Calculated properties

a short-circuited metal-ferroelectric-metal capacitor of P4mm BaTiO3(001) with SrO-terminated SrRuO3(001) as the metal (17 cation planes thick, ending in TiO2, at -3% biaxial strain, cubic perovskite SrRuO3 strained to fit the film, abrupt single-domain model, at the interface that the polarization points away from) was studied in r2SCAN+rVV10 (remark: not checked against measurements), where its N_contacts/A for Ti(film)–O(electrode) equals 6.8 per nm², its min. contact length (film Ti to electrode O) equals 2.13 Å, its average Ti(film)–O(electrode) contact distance equals 2.13 Å, its N_contacts/A for O(film)–Sr(electrode) equals 27.0 per nm², its min. contact length (film O to electrode Sr) equals 2.63 Å and its average O(film)–Sr(electrode) contact distance equals 2.63 Å.

Within r2SCAN+rVV10, a shorted capacitor of tetragonal (P4mm) BaTiO3 (001) between SrO-ended SrMoO3(001) electrodes (17 cation planes thick, ending in TiO2, cubic perovskite SrMoO3 strained to fit the film, abrupt single-domain model, at the interface that the polarization points toward) (remark: not checked against measurements) is found to have a N_contacts/A for Ti(film)–O(electrode) of 6.4 per nm², a min. contact length (film Ti to electrode O) of 1.90 Å, an average Ti(film)–O(electrode) contact distance of 1.90 Å, a N_contacts/A for O(film)–Sr(electrode) of 25.4 per nm², a min. contact length (film O to electrode Sr) of 2.71 Å and an average O(film)–Sr(electrode) contact distance of 2.71 Å.

Within r2SCAN+rVV10, a short-circuited metal-ferroelectric-metal capacitor of P4mm PbTiO3(001) with SrO-terminated SrRuO3(001) as the metal (17 cation planes thick, ending in TiO2, cubic perovskite SrRuO3 strained to fit the film, abrupt single-domain model, at the interface that the polarization points toward) (remark: not checked against measurements) is found to have a N_contacts/A for Ti(film)–O(electrode) of 6.6 per nm², a min. contact length (film Ti to electrode O) of 1.83 Å, an average Ti(film)–O(electrode) contact distance of 1.83 Å, a N_contacts/A for O(film)–Sr(electrode) of 26.6 per nm², a min. contact length (film O to electrode Sr) of 2.90 Å and an average O(film)–Sr(electrode) contact distance of 2.90 Å.